Calculated properties

r²SCAN+rVV10 run on KC4O3SF9 [P-1] finished: gap slope with pressure = -25.5 meV/GPa, computed gap slope with log volume = 0.46 eV, computed least direct gap slope with log volume = 0.46 eV, hydrostatic bulk modulus = 18.1 GPa
r²SCAN+U shifted to the HSE06 gap run on MgV2O2F6 [P1] finished: refractive index at long wavelengths = 1.70, electronic permittivity = 2.90, refractive index at 589 nm = 1.76, birefringence at long wavelengths = 0.318, birefringence at 589 nm = 0.390, Abbe number = 14
r²SCAN+U run on PbMnO(BO3) [Pnma] finished: mean Bader basin volume (Pb) = 23.4 Å³, mean Bader basin volume (Mn) = 7.9 Å³, mean Bader basin volume (B) = 1.7 Å³, mean Bader basin volume (O) = 13.6 Å³
HSE run on LaAg5F8 [I-4m2] finished: computed least direct gap = 2.90 eV, computed band gap with spin-orbit coupling = 2.62 eV
r²SCAN+U+rVV10 run on K2AgVCl6 [C2/m] finished: electrons per atom (filled shells, Cl 3p) = 5.6, band centre from the valence band top (filled shells, Cl 3p) = -2.63 eV
r²SCAN run on ZnSbF7 [Imma] finished: gap slope with pressure = -121 meV/GPa, computed gap slope with log volume = 0.97 eV, computed least direct gap slope with log volume = 0.97 eV, hydrostatic bulk modulus = 8.0 GPa
r²SCAN run on Ti5Mn2Ga [I4/mmm] finished: mean interband ε2 from 800 to 2500 nm = 35
r²SCAN shifted to the HSE06 gap run on Rb3LiTc2O8 [P-3m1] finished: refractive index at long wavelengths = 1.95, electronic permittivity = 3.82, refractive index at 589 nm = 1.43, birefringence at long wavelengths = 0.093, birefringence at 589 nm = 0.700, onset of direct absorption at 1 per μm = 1.74 eV
r²SCAN+rVV10 run on Y2PdSb2 [P6_3mc] (remark: metallic, and in good metals electrons carry most of the heat) finished: bulk over shear modulus = 1.96, longitudinal sound speed = 4.45 km/s, transverse sound speed = 2.45 km/s, mean sound speed = 2.73 km/s, Debye temperature = 277 K, minimum lattice thermal conductivity = 0.60 W/(m K)
r²SCAN+U+rVV10 run on CsKFe2Cl8 [C2/m] finished: volume = 31.8 Å³/atom
r²SCAN run on ordered Zr0.25Ti0.75Au [P4mm] finished: volume = 17.6 Å³/atom
r²SCAN+rVV10 run on ThHTeBr [R3m] finished: electron density of states mass = 5.5 m_e, effective density of conduction states at 300 K = 3.2e+20 per cm³, distance to the next conduction band = 0.36 eV, hole mass = 1.1 m_e, hole density of states mass = 4.3 m_e, effective density of valence states at 300 K = 2.2e+20 per cm³
r²SCAN run on Cu4Ag [P4/nmm] finished: unscreened plasma energy of free electrons = 8.69 eV, least unscreened plasma energy over polarisations = 8.13 eV, plasmonic quality −ε1/ε2 at 633 nm = 1.7, sunlight absorbed by an opaque piece = 18 %, daylight through a 10 nm film = 41 %, width of hyperbolic range = 0.00 eV
r²SCAN run on Fe6Rh3N [R-3m] finished: formation energy = -0.02 eV/atom
r²SCAN shifted to the HSE06 gap run on Nd4Cu2O7 [C2/m] (remark: 4f levels left out) finished: onset of direct absorption at 1 per μm = 3.55 eV, computed onset above band gap = 0.34 eV, onset of direct absorption at 10 per μm = 3.91 eV, direct absorption at 589 nm = 0.00 per μm, efficiency of an ideal solar cell 0.5 μm thick by direct absorption = 0.8 %
r²SCAN run on Ba3Ag2Au4 [C2/m] finished: interband ε2 (3 eV) = 5.1, interband ε2 (5 eV) = 4.8
r²SCAN run on Mg4PdAg5 [C2/m] finished: interband ε2 (3 eV) = 6.1, interband ε2 (5 eV) = 3.3
r²SCAN run on Sr2Pt2In3Sn [Cm] finished: states at the Fermi level = 0.39 per eV per atom
r²SCAN+rVV10 run on C8H13NO2 [P2_1] finished: electron mass (along a) = 2.9 m_e, electron mass (along b) = 6.3 m_e, electron mass (normal to the ab plane) = 20 m_e
r²SCAN run on Y6MnAl2 [P-62m] finished: mean Bader basin volume (Y) = 21.3 Å³, mean Bader basin volume (Mn) = 39.4 Å³, mean Bader basin volume (Al) = 40.7 Å³
r²SCAN run on PrPtSb [P6_3mc] finished: reflectance (450 nm) = 39 %, reflectance (550 nm) = 47 %, reflectance (633 nm) = 50 %, reflectance (650 nm) = 50 %
r²SCAN run on Ti6NbIr5 [Immm] finished: nearest neighbours (Ti–Ir) = 2.64 Å, nearest neighbours (Ti–Nb) = 2.68 Å
r²SCAN+U+rVV10 run on TlCr2Cl6 [P2_1/m] finished: net magnetic moment = 0.78 μB/atom
r²SCAN run on Rb3Al2(PO4)3 [Cmc21] finished: bulk modulus = 36 GPa